Calculated properties

1. Si(111) covered by 1 ML H (one per top Si atom), etch step (*Si)2Si(OH)2 + H2O(g) + NH3(g) → (*Si)Si(OH)3 + *SiH + NH3(g) (H2O breaking the Si-Si back bond, with NH3 as the proton's relay; once the site has reacted with 1 H2O), 1.15 nm² surface cell: transition-state theory on HSE06-D3(BJ)//r2SCAN+rVV10 with a CCSD(T) cluster correction (remark: r2SCAN+rVV10 missed its lab check on barriers; a higher saddle may lie on the way) log10 of the rate constant of crossing the barrier in s⁻¹ (from the adsorbed state, 25 °C) -7.9, log10 of the rate constant of crossing the barrier in s⁻¹ (from the adsorbed state, 250 °C) 0.5, log10 of the rate constant of crossing the barrier in s⁻¹ (from the adsorbed state, 600 °C) 5.0